Crystal & Symmetry & Method & MCA constant [MJ/m³] & Anisotropy energy E$_{ani}$ [meV per magnetic atom] \\
\hline
intermetallic FeRh$_6$Cu & P4/mmm & r2SCAN+SOC & -0.20 & -0.13 \\